Calculated properties

We ran harmonic transition-state theory on rev-vdW-DF2 on the surface reaction CH$_{3}$NHCH* → CH$_{3}$NHC* + H* on the Ni-terminated δ-Ni$_{2}$Si(100) surface (axes b < a < c) (remark: this method missed its lab check on barriers) and found that its log10 of the rate constant of the forward reaction in s⁻¹ at 200 °C is 7.5, its log10 of the rate constant of the forward reaction in s⁻¹ at 300 °C is 8.6, its log10 of the rate constant of the forward reaction in s⁻¹ at 400 °C is 9.5 and its log10 of the reverse rate constant in s⁻¹ at 300 °C, per site at unit coverages is 10.5.
When magnesium diffusion via vacancies in hexagonal tantalum disilicide (P6$_{2}$22) (occupying the Si lattice site, associated with a missing Si atom) is calculated with r2SCAN (remark: not checked against measurements; activation energies built on it missed their lab check), the energy barrier for migration parallel to [001] is 1.03 eV, the upper limit on the migration energy for diffusion in all three dimensions is 1.43 eV and the maximum saddle-point energy of the dopant-moving jumps, with the lowest dopant–vacancy pair as zero is 0.51 eV.
We ran HSE06 on the O$_\text{i}$-O$_\text{i}$ complex in bixbyite indium oxide (Ia$\bar{3}$) (charge +1, spin 1/2, about C1 symmetry, nucleus: In with 6 O at 2.09 to 2.23 Å, 2.2 Å from the atom with the most spin) (remark: the isotropic part lacks core polarization) and found that its indium-115 isotropic HFC constant is -31.7 MHz and its axial hyperfine parameter b for indium-115 (with A∥ = a + 2b) is -1.01 MHz.
When CH$_{3}$N(CH)NH(ads) → CH$_{3}$N(CH)N(ads) + H(ads) on the Pt(111) surface is calculated with rev-vdW-DF2 (remark: this method missed its lab check), the barrier height from the adsorbed reactant to the transition state is 0.89 eV.
When a Zn atom (bonded to 4 O at 1.92 to 2.15 Å) in amorphous InGaZnO4 of low density (4.75 g/cm³) (defect-free, quenched sample 7) is calculated with r2SCAN (remark: such values missed their lab check; a learned potential made the glass), the ⁶⁷Zn C_Q is 26.9 MHz and the EFG asymmetry parameter η is 0.85.
When the gas-phase reaction Zr(vinyl)(OMe)3 → ZrH(OMe)3 + C2H2 is calculated with PBE0-D3(BJ) (remark: not checked against measurements), the enthalpy change of the reaction at 298 K is 195.8 kJ mol⁻¹ and the ΔrS(298 K, 1 bar) is 132 J/(mol K).
We ran CCSD(T)//ωB97X-D3(BJ) on the gas-phase formation of Pt(C2H5)Cl(CO)2 and Zn(C2H5)Cl from PtCl2(CO)2 and Zn(C2H5)2 via ligand exchange (remark: not checked against measurements) and found that its ΔH of reaction at 298 K is -114.1 kJ mol⁻¹.
When amorphous SiO$_{2}$ bearing 4.1 OH per nm², with adsorbed H$_{2}$ (molecular adsorption, coverage 0.69 nm⁻²) is calculated with ωB97M-V//r²SCAN+rVV10 (remark: the same calculation in r2SCAN+rVV10 missed its lab check; one small patch, and a learned potential made the glass; the surface is metastable, as it has a lower form), the adsorbate binding energy E$_{b}$ (more negative = stronger binding) is -0.12 eV.